Computed values

Q: What does hybrid DFT (HSE06) give for KNbO₂F₂ (P2₁/m)?
A: The calculated energy band gap is 4.3 eV.

Q: What does hybrid DFT (HSE06) give for GaICl (C2/m)?
A: The calculated energy band gap is 3.1 eV.

Q: What does hybrid DFT (HSE06) give for RhGeS₃ (P2₁/m)?
A: The calculated energy band gap is 0.0 eV.

Q: What does hybrid DFT (HSE06) give for Fr2NaCuF6 (Fm-3m)?
A: The calculated energy band gap is 3.7 eV.